Calculated properties

## a rearranged form of bare β-Ga2O3(010), after replacing 2.9 O per nm² by 2 Cl each, 1.37 nm² cell
r2SCAN+rVV10 results
remark: a rebuilt layer, which a real surface needn't reach; from a provisional projection
mean ICOHP for Cl-Ga pairs where the added Cl binds to 2 Ga: -4.53 eV
ICOBI bond index of the Cl–Ga bonds, averaged over added Cl with Ga coordination number 2: 0.55